Simulation summary

- 2H-MoSe2 (monolayer, free-standing), defect: OH_Se: HSE06 most stable charge with Fermi level in mid gap 1 e, highest stable charge 1 e, lowest stable charge 0.00 e
- vanadium on Mo's site in free-standing monolayer 2H-MoS2: rev-vdW-DF2 most stable charge with Fermi level in mid gap -1 e
- F on N's site in free-standing monolayer h-BN: rev-vdW-DF2 most stable charge with Fermi level in mid gap 0.00 e
- freestanding 1T-ZrS2 monolayer with one S vacancy: r²SCAN+rVV10 most stable charge with Fermi level in mid gap 2 e
- a vacancy of W in free-standing monolayer WS2 (2H) under 2% biaxial tension: dielectric-dependent range-separated hybrid r²SCAN (remark: a charge is only barely stable) most stable charge with Fermi level in mid gap 0.00 e, highest stable charge 1 e, lowest stable charge -2 e
- free-standing 2H-WSe2 monolayer with Ag at the Se site: rev-vdW-DF2 most stable charge with Fermi level in mid gap 0.00 e
- isolated H adatom on an unsupported GaSe monolayer: HSE06 most stable charge with Fermi level in mid gap 1 e, highest stable charge 1 e, lowest stable charge -1 e
- Br_Se point defect in suspended monolayer 1T-ZrSe2: r²SCAN+rVV10 most stable charge with Fermi level in mid gap 1 e
- Se_Pt point defect in suspended monolayer 1T-PtSe2: rev-vdW-DF2 most stable charge with Fermi level in mid gap 0.00 e
- Pd_S in free-standing monolayer penta-PdS2: dielectric-dependent range-separated hybrid r²SCAN most stable charge with Fermi level in mid gap 0.00 e, highest stable charge 0.00 e, lowest stable charge -1 e
- Ni adatom on free-standing monolayer 2H-MoTe2: r²SCAN+rVV10 most stable charge with Fermi level in mid gap 0.00 e
- double S vacancy on adjacent sites, one on each face of the sheet, in unsupported monolayer 1T-SnS2: rev-vdW-DF2 most stable charge with Fermi level in mid gap 0.00 e
- As_In in free-standing monolayer InSe: dielectric-dependent range-separated hybrid r²SCAN (remark: a charge is only barely stable) most stable charge with Fermi level in mid gap 0.00 e, highest stable charge 2 e, lowest stable charge -2 e
- isolated K adatom on an unsupported GaS monolayer: rev-vdW-DF2 most stable charge with Fermi level in mid gap 1 e
- freestanding 1T-PtS2 monolayer with one S vacancy: HSE06 most stable charge with Fermi level in mid gap 0.00 e, highest stable charge 1 e, lowest stable charge -1 e